crystal  space group  case  theory  remark  result
2-atom Pd cluster on α-SiO2(101) (cristobalite) with a surface F density of 4.9 nm⁻²  -  most stable cluster geometry obtained, surface reaction not included  r²SCAN+rVV10  this method missed its lab check  per-atom atomisation energy of the adsorbed cluster into gas-phase atoms, leaving the clean slab 1.31 eV
NbB2  P6/mmm, no. 191  molybdenum diffusion via vacancies, on the Nb sublattice, in a pair with one Nb vacancy  r2SCAN meta-GGA  -  Bader charge on Mo in the most stable configuration 1.01 e; Mo magnetic moment in the lowest-energy configuration 0 μ_B; relaxation volume Ω_rel of the lowest-energy state -6.3 Å3; nearest molybdenum-boron separation in the lowest-energy state 2.40 Å; nearest molybdenum-niobium separation in the lowest-energy state 3.07 Å
wurtzite GaN  P63mc  Fe on Ga's site next to Li on Ga's site, charge 0, spin 5/2, about C1 symmetry, nucleus: Fe with 4 N at 1.85 to 1.95 Å, part of the defect and with the most spin  HSE06 hybrid DFT  transition-metal guests' couplings missed their lab check; the ground state is unsure; may be spin-contaminated; the orbital term is left out, and may be large  ⁵⁷Fe Fermi contact coupling -12.7 MHz; ⁵⁷Fe dipolar hyperfine parameter A_dip (A∥ = A_iso + 2A_dip) -1.12 MHz
In-Ga-O in the amorphous phase (In:Ga at. ratio 2:1)  -  In atom (bonded to 5 O; 3.82 Å from the defect) at an O vacancy holding one H (charge -1; as H on metal; the missing O was bonded to 2 In and 1 Ga; nearest metals In at 1.9 Å, In at 2.0 Å, Ga at 2.8 Å, In at 3.4 Å and In at 3.4 Å)  r2SCAN meta-GGA  such values missed their lab check, which had only other elements; a learned potential made the glass; it may ionize in a larger cell; metals trap two of the electrons, and in HSE06 such forms are almost never as stable as charge +1; includes a lasting rearrangement of the glass; the sign means little, as η is near 1  C_Q(¹¹⁵In) -237 MHz; asymmetry parameter of the nuclear quadrupole interaction 0.98
amorphous In-Ga-Zn-O (In:Ga:Zn = 3:1:1)  -  Zn atom (neighbours O at 1.97, 2.00 and 2.01 Å; H at 1.67 Å; nearest metal Zn at 3.29 Å; 1.67 Å from the defect) at an O vacancy holding two H (charge 0; as two H on metals; the missing O was bonded to 3 In and 1 Zn; nearest metals In at 2.1 Å, In at 2.1 Å, Zn at 2.3 Å, In at 2.5 Å and Zn at 2.9 Å)  HSE06 on r²SCAN geometries  such values missed their lab check; a learned potential made the glass  ⁶⁷Zn quadrupole coupling C_Q (eQV_zz/h) -9.8 MHz; asymmetry parameter of the nuclear quadrupole interaction 0.79
H-terminated Si0.5Ge0.5(100)-(2×1) (one H per dimer atom)  -  surface Si atom (bonded to Si and 2 Ge, and to Si of the adsorbate; 0.1 Å below the adsorbate-free surface's top heavy atom) beside the adsorbed product of the step Si-H* + SiCl4 → Si-SiCl3* + HCl, surface coverage 0.82 nm⁻²  HSE06 ΔSCF on r²SCAN+rVV10 geometries  its lab check passed, but had no case like this; one random arrangement of the alloy; the product may have lower forms  Si 2p3/2 BE (vs. E_vac of the adsorbate-free surface, one-point calibration to experiment) 104.16 eV; Si 2p3/2 core-level shift with respect to the substrate line 0.16 eV
amorphous In-Ga-Zn-O (In:Ga:Zn = 5:1:3)  -  O atom (bonded to 2 In and 2 Zn; 3.72 Å from the defect) at an O vacancy (charge +2; the missing O was bonded to 2 In and 2 Zn; nearest metals In at 2.1 Å, Zn at 2.4 Å, In at 2.6 Å, Zn at 2.8 Å and Zn at 2.8 Å)  LAK on r²SCAN geometries  such values missed their lab check; a learned potential made the glass; includes a lasting rearrangement of the glass  ¹⁷O quadrupole coupling C_Q (eQV_zz/h) 1.03 MHz
rutile GeO2  P42/mnm  As on Ge's site next to a vacancy of O, charge 0, spin 1/2, about Cs symmetry, nucleus: O with 2 Ge at 1.83 to 1.92 Å and 1 As at 1.97 Å, 1.92 Å from the atom with the most spin  HSE06 hybrid DFT  this charge is never the stable one  integrated p spin density inside the atomic PAW sphere 0.070 electrons